| compound | symmetry | system | theory | remark | principal ¹¹⁵In hyperfine coupling constant of smallest magnitude [MHz] | A(¹¹⁵In) principal value (second largest in magnitude) [MHz] | A(¹¹⁵In) principal value (largest in magnitude) [MHz] |
|---|---|---|---|---|---|---|---|
| InGaZnO4 | P2/m, No. 10 | Os_Ga, Ga and Zn ordered in rows, charge +2, spin 1/2, about Cs symmetry, nucleus: In with 6 O at 2.13 to 2.26 Å, 3.68 Å from the atom with the most spin, mean of 2 alike | HSE06 | the isotropic part lacks core polarization | 14.0 | 14.3 | 22.4 |
| bixbyite In2O3 | Ia-3, No. 206 | Fe_In, charge +1, spin 2, on the In site with 6 O at a mean 2.19 Å, about C2 symmetry, nucleus: In with 6 O at 2.12 to 2.39 Å, 3.85 Å from the atom with the most spin, mean of 2 alike | HSE06 | the isotropic part lacks core polarization | 5.96 | 6.18 | 8.06 |
| InP | - | V_In, charge -1, spin 1, about C2v symmetry, nucleus: In with 4 P at 2.51 to 2.59 Å, 4.91 Å from the atom with the most spin, mean of 2 alike | HSE06 | a lower, rearranged state exists; the ground state is unsure; the isotropic part lacks core polarization | -11.2 | -11.5 | -12.0 |